DFT results

ωB97M-V//r2SCAN+rVV10 gives the reaction NH2* + BuSH → SBu* + NH3 (BuSH = butanethiol) on α-cristobalite SiO2(101) with 4.9 NH2 per nm² (1.63 nm² cell) (remark: not checked against measurements; the gaseous product is hardly bound there; the slab has a lower form; the surface is metastable, as it has a lower form) a reaction energy to the adsorbed products, relative to the separated reactants of 0.10 eV.
r2SCAN on r2SCAN+rVV10 geometries gives the reaction Hf-O + NH3 → Hf-NH2 + H-O of one molecule with one Hf-O bond in amorphous HfSiO4 (at one 2.07 Å bond picked as typical, with the attacked Hf bonded to 6 O, and the leaving O to 1 Si and 2 Hf at angles of 100° and 141° to the bond) (remark: the same calculation in r2SCAN+rVV10 missed its lab check on reaction energies; a learned potential made the glass; other bonds change too; the search is unsure in glasses with a metal; the attacked bond doesn't fully break) an energy of reaction from the separated gas molecule and glass, negative when energetically favored of 0.86 eV.
rev-vdW-DF2 gives the reaction Mo(CH3C(CH2)(CH3)N)((CH3)3CN)(N(CH3)2)2* → Mo((CH3)3CN)(N(CH3)2)2* + CH3C(CH2)(CH3)N* on Si-terminated tetragonal MoSi2(112) (remark: this method puts whole depositions too far uphill; the surface itself rearranges) a ΔE_rxn (species adsorbed separately) of -1.78 eV.
optB88-vdW//r2SCAN+rVV10 gives the reaction butanal → butanal* (bound by its C and its O) on amorphous Al2O3 with 7.2 OH per 100 Å² of surface (slab cell with a surface area of 1.11 nm²) (remark: not checked against measurements; one patch of a glass that a learned potential made; the product is barely a minimum; the slab has a lower form) a reaction energy to the adsorbed products, relative to the separated reactants of -0.63 eV.
HSE06-D3(BJ)//r2SCAN+rVV10 gives the reaction MoCl5 → MoCl5* (in which the surface's Si-N bond parts) on a-Si3N4 surface bearing 4.3 NH2 groups and 4.3 NH groups per nm² (slab cell with a surface area of 1.16 nm²) (remark: not checked against measurements; its edge-sharing tetrahedra may be unusually reactive; one patch of a glass that a learned potential made; the slab has a lower form) a reaction energy to the adsorbed products, relative to the separated reactants of -1.82 eV.
r2SCAN+rVV10//rev-vdW-DF2 predicts that the bond scission of adsorbed CHC(O)CH2O that gives CHC(O)CHO* and H* on copper (111) (remark: not checked against measurements) has a ΔE_rxn (species adsorbed separately) of 0.43 eV.
RPBE//rev-vdW-DF2 gives the reaction SiH2I2* → SiH2I* + I* on Si-terminated IrSi(011) (axes b < a < c) (remark: not checked against measurements) a ΔE_rxn (species adsorbed separately) of -1.88 eV.
rev-vdW-DF2//r2SCAN+rVV10 gives the etch step (*Si)3SiBr + H(g) → Si-H-Si, with the radical bridging the two atoms whose bond has parted (H• breaking the Si-Si back bond) on Si(111) with one Br on each top Si atom (A = 1.15 nm² per surface cell) (remark: not checked against measurements; its electronic state is in doubt) a reaction energy relative to the separated reactants of -0.72 eV.
r2SCAN+rVV10//rev-vdW-DF2 predicts that the reaction between surface-bound AlF and H that leaves Al and HF adsorbed on the (211) plane of rhodium (remark: this method puts whole depositions too far uphill; the slab's lower magnetic state isn't used) has a ΔE_rxn (species adsorbed separately) of 2.04 eV.
rev-vdW-DF2 gives the surface reaction RhCl(PF3)2(ads) + AlH2(ads) → Rh(PF3)2(ads) + AlH2Cl(ads) on Al/Rh-terminated RhAl(110) (remark: this method puts whole depositions too far uphill) a ΔE_rxn (species adsorbed separately) of -1.43 eV.
rev-vdW-DF2 predicts that the reaction CH2NH* → CHNH* + H* on N/Ti-terminated TiN(100) (remark: not checked against measurements) has a ΔE_rxn (species adsorbed separately) of 0.72 eV.
r2SCAN+rVV10 predicts that the reaction O-[C6H11]* + Ru(EtCp)2 → O-Ru(EtCp)* + [C6H11]EtCp (Ru(EtCp)2 = bis(ethylcyclopentadienyl)ruthenium) at a full inhibitor layer of 3-hexyne (bound by hexyne + H* → C6H11*; 2.7 per nm²) on amorphous TiO2 with 4.1 OH per 100 Å² of surface (slab cell with a surface area of 1.46 nm²) (remark: not checked against measurements; one patch of a glass that a learned potential made) has a reaction energy to the adsorbed products, relative to the separated reactants of 0.86 eV.